DFT results

DFT-r2SCAN predicts that a Hg substitutional (Hg_In) in body-centered tetragonal In (substituted fraction x = 1/32) has a density of states within about 0.4 eV of the Fermi level of 0.404 states/eV per atom. DFT-HSE06 gives the (110) surface of MoRh (P4/mmm) (5.8 Å film) a computed band gap of 0.00 eV. When bulk MoRh (phase not stated) is measured, the band gap is 0 eV (a metal, no gap).